crystal  space group  case  method  minimum optical phonon frequency ω_min at the Γ point (imaginary modes negative) [1/cm]
orthorhombic strontium lead sulfide SrPb3S4  No. 65  -  PET-OMat-S (machine-learned potential)  29.10
rhombohedral HfGeS2  No. 166  -  DFT (PBEsol)  41.55
tetragonal cadmium mercury zinc telluride CdHg2ZnTe4  No. 115  +2% biaxial strain in the (110) plane, other dimensions held  GAM  21.88
trigonal cesium potassium chloride CsK2Cl3  No. 164  -  DFT (PBEsol)  53.83